Q: What does B3LYP-D4/C-PCM give for NH3-mediated Zr–O bond hydrolysis in Zr(OH)3–OZr(OH)3 (ZrO2 cluster model) in water (explicit solvation by 3 extra waters, 1 molar etchant, hydrolytic mechanism) (remark: this method missed its lab check; rough, as its top isn't a saddle; the metal has fewer neighbors than in many solids, so may react far more easily than its film; the metal may hold too few waters; ωB97M-V's barriers on metals are below measured ones; forms with a further bridge, which can be much lower, were left out)?
A: The Gibbs energy rise at 25 °C (between the two points that set ωB97M-V's barrier) is 40.2 kJ/mol.

Task: estimate the B3LYP-D4/C-PCM result for the aqueous cleavage of the In-O bond of In(OH)2(H2O)-OSn(OH)3 (a cluster model of an oxide of In, Ga, Zn or Sn, such as IGZO or ITO) by HF2⁻ (1 M etchant, 3 more waters treated explicitly, bond from the metal to the incoming group forms first) (remark: this method missed its lab check; rough, as its top isn't a saddle; the metal has fewer neighbors than in many solids, so may react far more easily than its film; the metal may hold too few waters; ωB97M-V's barriers on metals are below measured ones; forms with a further bridge, which can be much lower, were left out).
Answer: Gibbs energy rise at 25 °C (between the two points that set ωB97M-V's barrier) 26.1 kJ/mol

Task: estimate the B3LYP-D4/C-PCM result for the solution-phase oxidation by ClO⁻ of the Si–Si linkage in Si(SiH3)2(OH)–SiH3 (a cluster mimicking silicon, with water as solvent) (with 3 extra water molecules treated explicitly, 1 mol L⁻¹ etchant, oxidation via a multistep mechanism) (remark: this method missed its lab check).
Answer: Gibbs energy rise at 25 °C (between the two points that set ωB97M-V's barrier) 42.1 kJ/mol

Q: What does B3LYP-D4/C-PCM give for the aqueous reaction Si(OH)2F-OH + H3PO4 (Si-O bond cleavage) (explicit solvation by 3 further H2O, 1 mol dm⁻³ etchant, by an associative mechanism) (remark: this method missed its lab check)?
A: The Gibbs energy rise at 25 °C (between the two points that set ωB97M-V's barrier) is 35.5 kJ/mol.